Calculated properties

Calculations on a surface Al atom (bonded to 3 O, and to F of the adsorbate; 0.2 Å above the adsorbate-free surface's top heavy atom) beside intact adsorbed CF4 on bare α-Al2O3(0001) (coverage 0.73 per nm²) with PBEsol ΔSCF on r2SCAN+rVV10 geometries (remark: its lab check passed, but had no case like this; its calibration, in a metal, may not carry over) yield an Al 2p3/2 binding energy (referenced to the vacuum level of the adsorbate-free surface, calibrated to one measured line) of 78.96 eV.